4H-CSi (space group No. 186), substitutional Ir impurity at the Si site ($\mathrm{Ir_{Si}}$), hexagonal Si site, spin moment 0 μB in charge state +1 and 1 μB in charge state 0 | r2SCAN meta-GGA (remark: such values missed their lab check) | emission FWHM at 0 K for electron capture in charge state +1: 0.36 eV | luminescence band width at 0 K for capture of a hole by the defect with charge 0: 0.36 eV
alpha-Al$_2$O$_3$ (space group No. 167), substitutional Pd impurity at the Al site ($\mathrm{Pd_{Al}}$), total spin moment of 0 μB in the +1 charge state and 1 μB in the 0 charge state | DD-r²SCAN (remark: such values missed their lab check) | emission FWHM at 0 K for electron capture in charge state +1: 0.78 eV | luminescence band width at 0 K for capture of a hole by the defect with charge 0: 0.75 eV
monoclinic HfO2 (space group P21/c), P on Hf's site, net spin 1 μB at charge 0 and 0 μB at charge -1 | DD-r²SCAN (remark: one charge is never the lowest (negative U); the host also self-traps holes; such values missed their lab check) | luminescence band width at 0 K for capture of a hole by the defect with charge -1: 0.59 eV
GaInO$_4$Zn (space group No. 10), substitutional Ir impurity at the Ga site ($\mathrm{Ir_{Ga}}$), ordered-cation model, N↑ − N↓ equivalent to 1 μB at q = +3 and 0 μB at q = +2 | HISS (remark: such values missed their lab check) | emission FWHM at 0 K for electron capture in charge state +3: 0.50 eV
monoclinic O$_2$Zr, substitutional Te impurity at the O site ($\mathrm{Te_{O}}$), at the O site with 3 Zr neighbors (average distance 2.09 Å), spin moment 0 μB in the 0 charge state and 1 μB in the -1 charge state | DD-r²SCAN (remark: the host also self-traps holes; such values missed their lab check) | luminescence band width at 0 K for capture of a hole by the defect with charge -1: 0.52 eV
zincblende GeSi, substitutional Pd impurity at the Si site ($\mathrm{Pd_{Si}}$), chemically ordered alloy, total spin moment of 1 μ_B in the +1 charge state and 0 μ_B in the 0 charge state | HISS (remark: the same atoms are lower as another defect; the spin is unsure; a lower electronic state was found; such values missed their lab check) | luminescence band width at 0 K for capture of a hole by the defect with charge 0: 0.09 eV
wurtzite AlN (space group P63mc), Ge on N's site, net spin 1 μB at charge 0 and 0 μB at charge -1 | DD-r²SCAN (remark: such values missed their lab check) | emission FWHM at 0 K for electron capture in charge state 0: 0.50 eV | luminescence band width at 0 K for capture of a hole by the defect with charge -1: 0.49 eV
β-N$_4$Si$_3$, substitutional Ti impurity at the Si site ($\mathrm{Ti_{Si}}$), total spin moment of 0 μB in the 0 charge state and 1 μB in the -1 charge state | HISS (remark: such values missed their lab check) | emission FWHM at 0 K for electron capture in charge state 0: 0.65 eV | luminescence band width at 0 K for capture of a hole by the defect with charge -1: 0.64 eV